Calculated properties

compound; space group; case; theory; remark; result; experimental value
Ta2Te; P4/nmm; -; rVV10; -; density of states within about 0.2 eV of the Fermi level 0.701 states/eV per atom; -
TaWN₂; Pmc2₁; -; PBEsol; -; density of states within about 0.2 eV of the Fermi level 0.578 states/eV per atom; -
Hf2GaC; P63/mmc; -; optB88-vdW; -; density of states within about 0.2 eV of the Fermi level 0.306 states/eV per atom; -
La₆In₂NO; Fm3̄m; -; HSE06; doubtful; density of states within about 0.2 eV of the Fermi level 0.367 states/eV per atom; -
TaCuGe₂; P4/nmm; -; LDA (VWN); -; density of states within about 0.2 eV of the Fermi level 0.267 states/eV per atom; -
AuZn; P2₁3; -; PBEsol; doubtful: the k-mesh, or the interpolation on it, may be too coarse; density of states within about 0.2 eV of the Fermi level 0.235 states/eV per atom; -
MgWF₆; Fm3̄m; -; rSCAN; doubtful: the average over energy may be far from the value at the Fermi level itself, and can even change the other way; density of states within about 0.2 eV of the Fermi level 1.817 states/eV per atom; -
Ti₃STe₅; P3m1; -; LDA; -; density of states within about 0.2 eV of the Fermi level 0.489 states/eV per atom; -
La6As3P; Cm; +1.5% uniaxial strain along [100], other dimensions held; BEEF-vdW; -; "density of states within about 0.2 eV of the Fermi level 0.881 states/eV per atom; energy relative to the unstrained cell 1.353 meV/atom; uniaxial stress, positive in tension 0.862 GPa"; -
manganese(II) telluride; P4₂/mnm; -; LDA; not the ground state; "density of states within about 0.2 eV of the Fermi level 0.427 states/eV per atom; spin polarisation near the Fermi level -59.05 %; largest spin moment on one atom 4.240 μB"; MnTe (NiAs type, P63/mmc): ordered moment = 5 μB (for Mn)
GeSnS₃Te; P3m1; -1.5% biaxial strain parallel to (0001); r²SCAN+rVV10; -; density of states within about 0.2 eV of the Fermi level 0.316 states/eV per atom; -
Nb₄N₅; I4/m; -; BLYP; -; density of states within about 0.2 eV of the Fermi level 0.226 states/eV per atom; -